Simulation summary

[DFT-r2SCAN] orthorhombic V2WRh5 (space group Pbam): σ_abs/V for a small spherical nanoparticle in water at λ = 400–700 nm = 7.7 μm²/μm³, σ_abs/V for a small spherical nanoparticle in water at λ = 700–1350 nm = 2.3 μm²/μm³